Simulation summary

BaPdNiAl5 in Imm2 was studied in LDA, where its calculated VBM–CBM gap equals 0.0 eV.

tetragonal Sr₂ZrAu₃Sb₄ in P-4m2 was studied in LDA, where its calculated VBM–CBM gap equals 0.0 eV.

cubic Ta₃VMn₄Co₈ in Pm-3m was studied in PBEsol, where its calculated VBM–CBM gap equals 0.0 eV.

rhombohedral Cu₃AgAl₄O₈ in R-3m was studied in BLYP+D3(BJ), where its calculated VBM–CBM gap equals 1.8 eV.

orthorhombic TaRh₅ in Cmmm (+1% equibiaxial strain in (010)) was studied in OFR2, where its calculated VBM–CBM gap equals 0.0 eV.

Within LAK, cubic Pb₃ZnTe₄ in P-43m is found to have a calculated VBM–CBM gap of 0.0 eV.

monoclinic BeZn₃S₃Se in Cm was studied in GW (G0W0@HSE06), where its calculated VBM–CBM gap equals 4.2 eV.

Within LDA, tetragonal Au₂Sn₃Pb in P4₂/mcm is found to have a calculated VBM–CBM gap of 0.0 eV.

Within PBEsol, orthorhombic V₃GaC in Cmcm (under an applied pressure of 6 GPa) is found to have a calculated VBM–CBM gap of 0.0 eV.

trigonal SbGaN₂ in P-3m1 was studied in optPBE-vdW, where its calculated VBM–CBM gap equals 0.0 eV.

Within HSE06@PBE, 2H-LiTaSe2 in P63/mmc is found to have a calculated VBM–CBM gap of 1.0 eV.

Within HSE06, trigonal TiMoReTe₆ in P3m1 is found to have a calculated VBM–CBM gap of 0.0 eV.